First-principles data

According to PBEsol, zirconium mononitride (P63/mmc, #194) (+0.8% biaxial strain in the (0001) plane) has a length of lattice vector a of 3.190 Å and a cell parameter along the c axis of 5.421 Å.